Calculated properties

orthorhombic Pt₂PdRhBa₈ (Cmmm)
functional: r²SCAN
reflectance (450 nm): 32 %
reflectance (550 nm): 39 %
reflectance (633 nm): 49 %
reflectance (650 nm): 52 %

La3NiPt2ZnSn2 (Amm2)
functional: r²SCAN
reflectance (450 nm): 46 %
reflectance (550 nm): 49 %
reflectance (633 nm): 56 %
reflectance (650 nm): 56 %